DFT results

Formula; System; Method; Remark; Thermochemical onset at 0 K [eV]
the gas-phase dissociative ionization e⁻ + MoO2ClI → MoOClI + O⁺ + 2 e⁻; -; B2GP-PLYP-D3(BJ)//ωB97X-D3(BJ); not checked against measurements; 20.06
CF₃CH₂ + H⁺ + 2e⁻ channel in the electron ionization of gas-phase CH₃CF₃; parent molecule: 1,1,1-trifluoroethane; r2SCAN-D4//ωB97X-D3(BJ); -; 17.88
loss of Br⁻ from CoBr₃ on gas-phase electron attachment to leave neutral CoBr₂; -; r2SCAN-D4//ωB97X-D3(BJ); not checked against measurements; -1.23
electron-induced dipolar dissociation of gaseous InHBr₂ into H⁻ and InBr₂⁺; -; CCSD(T)//ωB97X-D3(BJ); not checked against measurements; 9.89
the gas-phase dissociative electron attachment e⁻ + FeMe2 → FeMe⁻ + CH3; -; r2SCAN-D4//ωB97X-D3(BJ); not checked against measurements; 1.46
the gas-phase dissociative ionization e⁻ + RhF2(NH2) → RhF2 + NH2⁺ + 2 e⁻; -; r2SCAN-D4//ωB97X-D3(BJ); "not checked against measurements; a ground state's spin is unsure"; 13.28
CO⁺ + Au⁻ ion-pair channel in gas-phase electron–Au(CO) collisions; -; CCSD(T)//ωB97X-D3(BJ); not checked against measurements; 12.26
gas-phase dissociative ionization e⁻ + Mo(OEt) → Mo⁺ + OEt + 2 e⁻; -; r2SCAN-D4//ωB97X-D3(BJ); "not checked against measurements; a structure keeps a stray imaginary mode"; 10.38
the gas-phase ion-pair formation e⁻ + BH(OH)2 → BH(OH)⁺ + OH⁻ + e⁻; -; ωB97M-V//ωB97X-D3(BJ); not checked against measurements; 11.52
gas-phase dissociative electron attachment e⁻ + GaH(OEt) → GaH + OEt⁻; -; r2SCAN-D4//ωB97X-D3(BJ); not checked against measurements; 0.89
electron-induced dipolar dissociation of gaseous SbHCl₂ into H⁻ and SbCl₂⁺; -; ωB97M-V//ωB97X-D3(BJ); not checked against measurements; 10.14
gas-phase dissociative ionization e⁻ + BH2(tBu) → BH2 + tBu⁺ + 2 e⁻; -; r2SCAN-D4//ωB97X-D3(BJ); not checked against measurements; 10.47